magnesium titanium nitride MgTi3N (space group No. 63); r2SCAN meta-GGA; modulus of the nitrogen nuclear quadrupole coupling e²Qq/h 0.419 MHz; highest pure quadrupole resonance frequency of nitrogen 0.343 MHz
Ta-Co-In compound TaCo3In2 (space group No. 123); r2SCAN meta-GGA; modulus of the indium nuclear quadrupole coupling e²Qq/h 87.1 MHz; highest pure quadrupole resonance frequency of indium 14.5 MHz
indium aluminum telluride InAlTe3 (space group No. 14); r2SCAN+rVV10; modulus of the aluminum nuclear quadrupole coupling e²Qq/h 2.80 MHz; highest pure quadrupole resonance frequency of aluminum 0.790 MHz
Pd-Pt-Au-Al compound PdPtAuAl (space group No. 99); r2SCAN meta-GGA; modulus of the aluminum nuclear quadrupole coupling e²Qq/h 2.36 MHz; highest pure quadrupole resonance frequency of aluminum 0.707 MHz
Ba2ZnRhO6 (space group Fm-3m); r2SCAN meta-GGA; modulus of the zinc nuclear quadrupole coupling e²Qq/h 0.172 MHz; highest pure quadrupole resonance frequency of zinc 0.052 MHz; Rh-site Vzz 0.029 ×10²¹ V/m²; asymmetry parameter of the electric field gradient at Rh 0.00; O-site Vzz 10.4 ×10²¹ V/m²; asymmetry parameter of the electric field gradient at O 0.00
Rb2CuCl2F2 (space group No. 139); r2SCAN+U; modulus of the copper nuclear quadrupole coupling e²Qq/h 124 MHz; highest pure quadrupole resonance frequency of copper 62.0 MHz; Cl-site Vzz 13.3 ×10²¹ V/m²; asymmetry parameter of the electric field gradient at Cl 0.00; modulus of the chlorine nuclear quadrupole coupling e²Qq/h 26.2 MHz; highest pure quadrupole resonance frequency of chlorine 13.1 MHz
hafnium niobium nitride HfNbN2 (space group No. 57); r2SCAN meta-GGA; modulus of the niobium nuclear quadrupole coupling e²Qq/h 9.21 MHz; highest pure quadrupole resonance frequency of niobium 1.54 MHz
MgPd3Al3 (space group R-3m); r2SCAN meta-GGA; modulus of the palladium nuclear quadrupole coupling e²Qq/h 51.6 MHz; highest pure quadrupole resonance frequency of palladium 15.4 MHz; Al-site Vzz 2.64 ×10²¹ V/m²; asymmetry parameter of the electric field gradient at Al 0.58; modulus of the aluminum nuclear quadrupole coupling e²Qq/h 9.36 MHz; highest pure quadrupole resonance frequency of aluminum 2.65 MHz
Pd-Ni-Ga compound Pd2NiGa (space group No. 69); r2SCAN meta-GGA; modulus of the gallium nuclear quadrupole coupling e²Qq/h 6.11 MHz; highest pure quadrupole resonance frequency of gallium 3.11 MHz
Ce3Ni2B2N3 (space group No. 139); r2SCAN meta-GGA; modulus of the boron nuclear quadrupole coupling e²Qq/h 1.19 MHz; highest pure quadrupole resonance frequency of boron 0.596 MHz
calcium bismuth oxide CaBi2O4 (space group No. 12); r2SCAN meta-GGA; modulus of the bismuth nuclear quadrupole coupling e²Qq/h 577 MHz; highest pure quadrupole resonance frequency of bismuth 95.3 MHz
rubidium sodium arsenide RbNa2As (space group No. 59); r2SCAN+rVV10; modulus of the sodium nuclear quadrupole coupling e²Qq/h 5.12 MHz; highest pure quadrupole resonance frequency of sodium 2.57 MHz; As-site Vzz 4.07 ×10²¹ V/m²; asymmetry parameter of the electric field gradient at As 0.57; modulus of the arsenic nuclear quadrupole coupling e²Qq/h 30.6 MHz; highest pure quadrupole resonance frequency of arsenic 16.1 MHz
K2Pt(SH)6 (space group No. 147); r2SCAN+rVV10; modulus of the hydrogen nuclear quadrupole coupling e²Qq/h 0.141 MHz; highest pure quadrupole resonance frequency of hydrogen 0.109 MHz; S-site Vzz -18.9 ×10²¹ V/m²; asymmetry parameter of the electric field gradient at S 0.63; modulus of the sulfur nuclear quadrupole coupling e²Qq/h 31.7 MHz; highest pure quadrupole resonance frequency of sulfur 16.9 MHz
lanthanum cobalt ruthenium phosphide La2Co3RuP4 (space group No. 115); r2SCAN meta-GGA; modulus of the ruthenium nuclear quadrupole coupling e²Qq/h 21.8 MHz; highest pure quadrupole resonance frequency of ruthenium 6.53 MHz
lanthanum iron cobalt arsenide LaFeCoAs2 (space group No. 119); r2SCAN meta-GGA; modulus of the arsenic nuclear quadrupole coupling e²Qq/h 31.1 MHz; highest pure quadrupole resonance frequency of arsenic 16.6 MHz
Ca-Pd-Al compound Ca3Pd4Al4 (space group No. 217); r2SCAN meta-GGA; modulus of the palladium nuclear quadrupole coupling e²Qq/h 97.3 MHz; highest pure quadrupole resonance frequency of palladium 29.2 MHz; Al-site Vzz -0.39 ×10²¹ V/m²; asymmetry parameter of the electric field gradient at Al 0.00; modulus of the aluminum nuclear quadrupole coupling e²Qq/h 1.38 MHz; highest pure quadrupole resonance frequency of aluminum 0.414 MHz
MgRu4Sn3 (space group I4/mmm); r2SCAN meta-GGA; modulus of the ruthenium nuclear quadrupole coupling e²Qq/h 19.6 MHz; highest pure quadrupole resonance frequency of ruthenium 5.50 MHz
BaZnGaGe2 (space group I-4m2); r2SCAN meta-GGA; modulus of the zinc nuclear quadrupole coupling e²Qq/h 1.04 MHz; highest pure quadrupole resonance frequency of zinc 0.311 MHz; Ga-site Vzz -5.23 ×10²¹ V/m²; asymmetry parameter of the electric field gradient at Ga 0.00; modulus of the gallium nuclear quadrupole coupling e²Qq/h 21.6 MHz; highest pure quadrupole resonance frequency of gallium 10.8 MHz
Ca6Sb2AsP (space group No. 14); r2SCAN+rVV10; modulus of the arsenic nuclear quadrupole coupling e²Qq/h 30.5 MHz; highest pure quadrupole resonance frequency of arsenic 17.5 MHz; P-site Vzz -1.58 ×10²¹ V/m²; asymmetry parameter of the electric field gradient at P 0.99
TlUSeS2 (space group Pmmn); r2SCAN+rVV10; modulus of the sulfur nuclear quadrupole coupling e²Qq/h 1.32 MHz; highest pure quadrupole resonance frequency of sulfur 0.661 MHz
Hf-Ni-Pd compound Hf2NiPd (space group No. 12); r2SCAN meta-GGA; modulus of the palladium nuclear quadrupole coupling e²Qq/h 135 MHz; highest pure quadrupole resonance frequency of palladium 37.2 MHz
magnesium niobium vanadium oxide MgNb4VO12 (space group No. 1); r2SCAN+U; modulus of the vanadium nuclear quadrupole coupling e²Qq/h 3.03 MHz; highest pure quadrupole resonance frequency of vanadium 0.642 MHz
Ti4C2SeS (space group No. 187); r2SCAN meta-GGA; modulus of the sulfur nuclear quadrupole coupling e²Qq/h 3.24 MHz; highest pure quadrupole resonance frequency of sulfur 1.62 MHz
Ru-Hf-In compound Ru2HfIn (space group No. 123); r2SCAN meta-GGA; modulus of the hafnium nuclear quadrupole coupling e²Qq/h 415 MHz; highest pure quadrupole resonance frequency of hafnium 88.8 MHz; In-site Vzz -3.20 ×10²¹ V/m²; asymmetry parameter of the electric field gradient at In 0.00; modulus of the indium nuclear quadrupole coupling e²Qq/h 59.7 MHz; highest pure quadrupole resonance frequency of indium 9.94 MHz